formula  symmetry  case  functional  remark  result
Li$_2$TaNbO$_6$  No. 148  -  PBE  -  atomic volume 10.8 Å³/atom
IrRhNiAl$_3$  No. 99  -  PBEsol  doubtful: the average over energy may be far from the value at the Fermi level itself, and can even change the other way  average DOS within approximately ±0.4 eV of the Fermi level 0.385 states/eV per atom
LaY  No. 160  neutral La vacancy defect (site 1 of 3), supercell of 24 atoms  LDA  -  average DOS within approximately ±0.4 eV of the Fermi level 1.550 states/eV per atom
Fe8CN  Fm-3m  -  PBEsol  -  average DOS within approximately ±0.4 eV of the Fermi level 1.098 states/eV per atom; near-E$_F$ spin polarization -35.44 %; largest atomic spin magnetic moment 2.930 Bohr magnetons
Sn2CGe  R3m  (11-20) surface, 3.9 Å film  LDA  -  EA 4.20 eV
tin dioxide  -  sheet  HSE06@PBE  -  EA 5.26 eV
WSSe  No. 164  sheet, 4-layer slab  LDA  -  ionization energy 4.75 eV
Cu$_3$Al$_2$  -  (001) film, ~10 Å slab cut parallel to {103} of the tetragonal parent structure, with Sn occupying the outermost Al sites  r2SCAN  -  vacuum work function 4.48 eV
TiVC$_2$  No. 123  neutral C vacancy defect (next to 4 Ti and 2 V), supercell of 32 atoms  PBEsol  -  average DOS within approximately ±0.4 eV of the Fermi level 0.385 states/eV per atom
In$_4$GaAlAs$_2$P$_4$  No. 8  -  HSEsol  doubtful: it includes the strain energy of another functional's geometry  E$_{mix}$ (ref. In$_4$GaAlAs$_6$ and In$_4$GaAlP$_6$, both Cm) 6.246 meV/atom
rhombohedral Sb2SSeTe  R3m, No. 160  2D sheet, thickness of 3 layers  PET-MAD-S 1.6+D3(BJ) (machine-learned potential)  -  cleaving energy 0.36 J/m²
In3Sn  Cmmm  Zn substituting for In (next to 10 In and 2 Sn), 1 in 24  r2SCAN  doubtful: it includes the strain energy of another functional's geometry  substitution energy 0.37 eV
Ba2BiSbO4Cl2  Amm2  neutral Cl vacancy (4-fold site), 30-atom cell  HSE06  -  calculated largest energy gap near the Fermi level 2.545 eV; calculated electronic gap between occupied and empty levels 0.761 eV; total magnetization of the cell 1 Bohr magnetons; largest atomic spin magnetic moment 0.057 Bohr magnetons
Sc2O3  R-3c  (0001) surface, 9.4 Å film  r2SCAN  doubtful: it includes the strain energy of another functional's geometry  surface formation energy 1.58 J/m²
Mo$_2$WTe$_6$  -  sheet  Stillinger-Weber (force field)  doubtful: the cell and its end members may not have kept one structure  alloy formation energy referenced to the corresponding MoTe$_2$ and WTe$_2$ sheets 0.001 meV/atom
Si3Ge3N8  R3  neutral Ge vacancy, 28-atom cell  r2SCAN  -  calculated largest energy gap near the Fermi level 2.132 eV; calculated electronic gap between occupied and empty levels 0.437 eV
Cd2ZnTe3  Pm  -  rSCAN  doubtful: it includes the strain energy of another functional's geometry  E$_{form}$ -0.54 eV/atom
MgCu2-type BaPd$_2$  -  neutral Ba vacancy defect, supercell of 24 atoms  r²SCAN+rVV10  -  average DOS within approximately ±0.4 eV of the Fermi level 0.305 states/eV per atom
LaYGeI$_2$  No. 160  -  PBE+D3(BJ)  doubtful: the gap is so narrow that the bands may be inverted  harmonic average of the effective mass of holes over crystal directions 0.583 m0
CoPt$_2$Cu  No. 47  neutral Pt vacancy defect, supercell of 32 atoms  r2SCAN  -  average DOS within approximately ±0.4 eV of the Fermi level 0.627 states/eV per atom; near-E$_F$ spin polarization -41.78 %; total magnetization of the cell 21.76 Bohr magnetons; largest atomic spin magnetic moment 2.255 Bohr magnetons
Ge$_3$SiO$_8$  No. 5  In on the Ge site (site 2 of 2), on 1 of 6 sublattice sites  r2SCAN  -  total magnetization of the cell 1 Bohr magnetons; largest atomic spin magnetic moment 0.481 Bohr magnetons
AlInB$_{10}$As$_{12}$  No. 8  -  PBE  doubtful: it includes the strain energy of another functional's geometry  E$_{form}$ 0.11 eV/atom
WGeSi  No. 107  As on the Si site, on 1 of 9 sublattice sites  r2SCAN  -  average DOS within approximately ±0.4 eV of the Fermi level 0.180 states/eV per atom
Sb$_4$Se$_2$STe$_3$  No. 12  -  PBE  -  calculated band-gap energy 0.17 eV